SiO2-on-silicon system with (111) substrate orientation, Si atom (bonded to 1 H at 1.59 Å and 3 Si at 2.35 to 2.38 Å; bonded to the added H; 1.0 Å into the Si from the interface) at interstitial H (charge +1; 2.6 Å into the Si from the interface) in a stack
functional: HSE06
remark: one small model of the interface
IAO partial charge on Si in the ground state: 0.13 e